First-principles data

We ran r2SCAN+SOC on TiRu5Si4(110) surface [P4/mmm, no. 123] (6.2-Å-thick slab) (remark: doubtful: it includes the strain energy of another functional's geometry) and found that its surface formation energy is 1.91 J/m2.
When CaPd2Sb(001) surface [Pnma, no. 62] (9.1-Å-thick slab) is calculated with HISS, the theoretical energy gap is 0.00 eV.
When YFe4Ni8 [C2/m, no. 12] is calculated with N12, the DOS near EF (about ±0.4 eV) is 1.137 states/eV per atom, the near-EF spin polarization is -51.20 % and the maximum atom-resolved spin moment is 2.383 Bohr magnetons.
We ran LDA on Ni substituting for Cu in TaPtCu4 [F-43m] (25% Ni) (remark: doubtful: the average over energy may be far from the value at the Fermi level itself, and can even change the other way) and found that its DOS near EF (about ±0.4 eV) is 0.498 states/eV per atom.
We ran r2SCAN on a neutral hafnium vacancy in HfPt6Cu [P4/mmm, no. 123] (calculated in a cell of 32 atoms) and found that its DOS near EF (about ±0.4 eV) is 0.823 states/eV per atom.
We ran HSE06 on Cr8N(100) surface [P42/mnm, no. 136] (16.5-Å-thick slab) and found that its electron work function is 4.76 eV.
When PdNi2B [Cmcm, no. 63] is calculated with r2SCAN, the DOS near EF (about ±0.2 eV) is 0.595 states/eV per atom.
When palladium on the tin site in IrSn2 [Fm-3m, no. 225] (on 1 of 16 sublattice sites) is calculated with PET-OMAD-S (machine-learned potential), the energy of substitution is 0.65 eV.
We ran PET-OMat-S (machine-learned potential) on a neutral aluminum vacancy (14-fold site) in Pd4CuAl3 [P4/mmm, no. 123] (32-atom cell, chemical potentials of the pure elements) and found that its defect formation enthalpy ΔHf is 1.89 eV.
When the (10-10) surface of MnCoGe [P63/mmc] (10.4 Å film) is calculated with HISS, the total magnetic moment per atom is 1.63 μB/atom.
When sodium on the lithium site in LiLaC2N4 [P21/m, no. 11] (on 1 of 4 sublattice sites) is calculated with OFR2 (remark: doubtful: it includes the strain energy of another functional's geometry), the energy of substitution is 0.70 eV.
When Cs2BaSn2S4(010) surface [C2/m, no. 12] (8.3-Å-thick slab) is calculated with HSE06, the theoretical energy gap is 2.08 eV.
We ran mTASK on a (10-10)-oriented slab of Pd4Cu3Ga2 (thickness t ≈ 7 Å (ordered-cell indices)) (remark: doubtful) and found that its electron work function is 4.00 eV.
When antimony on the bismuth site in BiInMn2O6 [R3, no. 146] (on 1 of 4 sublattice sites) is calculated with vdW-DF-C09 (remark: doubtful: it includes the strain energy of another functional's geometry), the energy of substitution is 2.84 eV.
We ran DD-r2SCANH on a neutral Sn vacancy in MgSn2O3 [Pmmn] (24-atom cell) (remark: doubtful) and found that its theoretical max. energy gap near EF is 0.456 eV and its theoretical energy gap between occupied and unoccupied states is 0.456 eV.
We ran r2SCAN on HfZrMoZn(110) surface [F-43m, no. 216] (9.3-Å-thick slab) and found that its surface formation energy is 1.95 J/m2.